Calculated properties

PBEsol gives bismuth on the strontium site (Bi_Sr) in rock-salt OSr (on 1 of 16 sublattice sites) (remark: doubtful: the moment doesn't fit the electron count, so bands are partly filled on this k-mesh) a total spin magnetic moment of the cell of 0.776 μB and a maximum local spin moment of 0.025 μB.

PBEsol predicts that CoNi4 in I4/m has an electronic density of states near the Fermi level (within about 0.4 eV) of 1.320 states/eV per atom, an electron spin polarization in an energy window around EF of -65.32 %, a Voigt–Reuss–Hill shear modulus of 115.3 GPa, an E_Hill of 297.0 GPa, an elastic stiffness constant C11 of 360.0 GPa and an elastic stiffness constant C12 of 153.9 GPa.

PET-MAD-S 1.6 (machine-learned potential) gives Ag3SF2 in Immm a Voigt–Reuss–Hill shear modulus of 10.51 GPa, an E_Hill of 30.17 GPa, a νH of 0.436, a longitudinal acoustic velocity (polycrystalline average) of 3.671 km/s, a transverse wave speed cT in a polycrystalline solid of 1.239 km/s and an elastic Debye temperature θD of 166.8 K.

r²SCAN gives the (0 0 1) facet of ordered Ta0.8Nb0.2C in I4/m (8.9 Å thin film) a WF of 3.44 eV.

HSE06 gives CuGa3Nd2Zn4 in P-4m2 a total magnetic moment per atom of 0.63 μB per atom.

r²SCAN+SOC predicts that a neutral missing magnesium atom (v_Mg) in Ag2CuMg in I-4m2 (36-atom host supercell) has an electronic density of states near the Fermi level (within about 0.4 eV) of 0.288 states/eV per atom.

PBEsol gives the (1 0 0) facet of BeHg2Te3 in Cmc21 (6.5 Å thin film) a surface formation energy of 0.19 J/m².

r²SCAN gives a neutral missing ruthenium atom (v_Ru) in BaP2RhRu in I-4m2 (25-atom host supercell) an average nearest-neighbor outward relaxation at the defect site of -0.065 Å and a maximum change in position of a host atom of 0.087 Å.

AM05 gives a neutral selenium antisite on the lead site (Se_Pb) (site 1 of 2) in Pb4Se5Sn in C2/m (30-atom host supercell) (remark: doubtful) a calculated ε(lowest unoccupied) − ε(highest occupied) of 0.048 eV.

PBEsol predicts that ordered Hf0.5Zr0.5AsS in Imm2 has an elastic Debye temperature θD of 400.5 K.

LDA predicts that the (010) surface of Ge3O4 in Pbam (12.5 Å film) (remark: doubtful: it includes the strain energy of another functional's geometry) has a surface formation energy of 0.52 J/m².

r²SCAN predicts that CaRh5Y4 in P4/mmm has a cell volume per atom of 19.9 A^3/atom.

HSE06 gives CaWO4 in I41/amd an E_form of -2.63 eV per atom. Measurements on CaWO4 (I41/a) find a formation enthalpy of -2.837 eV/atom (298 K).

PBEsol+DMFT gives CoNbTi2 in Cmmm a maximum dynamically screened moment of a d shell in the paramagnetic state of 0.246 μB, a max. instantaneous d moment of 1.758 μB and a quasi-particle mass in units of the bare band mass of 1.272.

LDA predicts that neutral hydrogen in an interstitial position (H_i) in PbSe5Sn4 in C2/m (30-atom cell, μi = μi(pure element)) (remark: doubtful: it includes the strain energy of another functional's geometry) has a ΔEf of 1.04 eV.

PBEsol+U gives the (0 0 1) facet of MgO6V2 in C2/c (10.8 Å thin film) a conduction band minimum below the vacuum level of 5.06 eV.

r²SCAN gives a neutral Ga-on-Ti antisite (site 2 of 2) in Ti4GaSiC2 in P-6m2 (32-atom cell) an electronic density of states near the Fermi level (within about 0.4 eV) of 0.343 states/eV per atom.

vdW-DF3-opt1 predicts that a (100) surface slab of CdPb4Te5 (film thickness ~8 Å, {322}-oriented with respect to the parent cubic axes) has an ionization potential (IP) of 4.75 eV.

PBEsol gives O5Sc2Sr2 in C2/m a cell volume per atom of 14.5 A^3/atom.

r²SCAN predicts that SrPd2GeP in I4mm has a unit-cell edge length a of 4.325 Å and a lattice constant c of 10.00 Å.

HSE06 predicts that the (100) surface of InGa4P2As3 in I-4m2 (6.0 Å film) has an ionization potential (IP) of 5.44 eV.

r²SCAN predicts that a neutral Pd-on-Au antisite in Mg2PdAu4Zn in P4/mmm (32-atom cell) has an average nearest-neighbor outward relaxation at the defect site of -0.028 Å and a maximum change in position of a host atom of 0.070 Å.

HSE06 predicts that the (0001) facet of LuO3Y in R-3 (5.0 Å thin film) has a calculated energy gap of 3.08 eV.

r²SCAN+SOC predicts that Br substituting for Te in CuCo2Te4 in I41/amd (1 in 16) has an electronic density of states near the Fermi level (within about 0.4 eV) of 0.321 states/eV per atom.